DFT results

[r²SCAN+rVV10] a free-standing (001) film of 8 cation layers cut from polar orthorhombic (Pca21) ZrO2, polar axis c, with 2 H2O taken up on each face per 27 Å² cell, faces named by its polarization as cut (remark: not checked against measurements; the film left that phase as it relaxed, and what it became depends on the search): surface excess energy per unit area relative to the parent crystal and gaseous H₂O at 0 K, averaged over both sides = -0.128 J/m^2, E_rel w.r.t. monoclinic P21/c bulk and H₂O(g) at 0 K = 8.1 meV per cation